Formula  Symmetry  Method  Result
Ba2ZnCu  P4/mmm  r²SCAN  ρ × λ parallel to the c axis 11.97 10⁻¹⁶ Ω m²
CaAuCuGe2  I-4m2  GGA-PBEsol  ρ × λ parallel to the c axis 10.04 10⁻¹⁶ Ω m²; Poisson's ratio (Voigt–Reuss–Hill average) 0.379; longitudinal wave speed cL in a polycrystal 3.814 km/s; transverse wave speed cT in a polycrystalline solid 1.684 km/s; θD^el 213.8 K